| crystal | symmetry | system | experiment | method | magnetization M [μB per atom] |
|---|---|---|---|---|---|
| Sr₂MnO₃ (strontium manganese oxide) | C2/m | - | - | DFT-HSE06 | 0.6 |
| MnGaGe (manganese gallium germanide) | P4/nmm | +1.5% shear deformation between [110] and [001] | unstrained MnGaGe (Cu2Sb type, P4/nmm): saturation moment per atom 0.553 μB | DFT-PBEsol | 0.6 |